First-principles data

Q: What does hybrid DFT (HSE06) give for Ga4AsP2Bi [P-42m]?
A: The excess enthalpy over a mechanical mixture of P-43m Ga4As3Bi and P-43m Ga4P3Bi is 2.752 meV atom⁻¹.

Q: What does DFT-PBEsol give for tetragonal Ga4As2PBi [P-42m, No. 111]?
A: The excess enthalpy over a mechanical mixture of P-43m Ga4As3Bi and P-43m Ga4P3Bi is 2.541 meV atom⁻¹.